First-principles data

## GaP (F-43m) with Ge on 6.25% of the P sites (1.5×10²¹ cm⁻³), periodic array of neutral dopants, at the undoped r2SCAN lattice, no spin-orbit coupling
LAK on r2SCAN geometries results
remark: not checked against measurements
L-valley energy relative to the conduction band minimum in the undoped host: 0.234 eV
doping-induced shift of the L valley relative to the conduction band edge: -0.002 eV
energy separation of the Γ valley from the lowest conduction band minimum in the undoped crystal: 0.657 eV
shift of the Γ-point conduction band valley relative to EC after doping: 0.062 eV

## ZnTe (space group F-43m) doped with 2.8×10²⁰ cm⁻³ As occupying 1.56% of the Te sublattice, periodic array of neutral dopants, at the undoped r2SCAN+rVV10 lattice, no spin-orbit coupling
TASK on r2SCAN geometries results
remark: not checked against measurements
L-valley energy relative to the conduction band minimum in the undoped host: 0.262 eV
doping-induced shift of the L valley relative to the conduction band edge: 0.009 eV

## F-43m GaSb with [Sn_Ga] = 1.1×10²¹ cm⁻³ (6.25% of Ga sites), periodic array of neutral dopants, at the undoped r2SCAN+rVV10 lattice, no spin-orbit coupling
TASK on r2SCAN geometries results
remark: not checked against measurements
L-valley energy relative to the conduction band minimum in the undoped host: 0.225 eV
doping-induced shift of the L valley relative to the conduction band edge: -0.009 eV
energy above the CBM of the electron valley 0.81 of the way from the zone center to X, without doping: 0.683 eV
doping-induced change in the Δ-valley energy (k = 0.81 ΓX) relative to the conduction band edge: -0.109 eV

## GaP (F-43m) with C on 3.12% of the P sites (7.7×10²⁰ cm⁻³), periodic array of neutral dopants, at the undoped r2SCAN lattice, no spin-orbit coupling
r2SCAN meta-GGA results
remark: not checked against measurements
L-valley energy relative to the conduction band minimum in the undoped host: 0.184 eV
doping-induced shift of the L valley relative to the conduction band edge: -0.042 eV
energy separation of the Γ valley from the lowest conduction band minimum in the undoped crystal: 0.486 eV
shift of the Γ-point conduction band valley relative to EC after doping: -0.050 eV